With PBE, we obtain for ordered Hf0.75Zr0.25Mn2 [P3m1] (remark: doubtful: it includes the strain energy of another functional's geometry) an energy of mixing ΔE_mix (reference states: ZrMn2 and HfMn2, both in space group P63/mmc) of 0.203 meV atom⁻¹.
Calculations on HfZr3Mn8 [P3m1] with PBEsol (remark: doubtful: the cells may be in different spin or electronic states, so their differences needn't come from the stated change) yield an energy of mixing ΔE_mix (reference states: ZrMn2 and HfMn2, both in space group P63/mmc) of 0.648 meV atom⁻¹.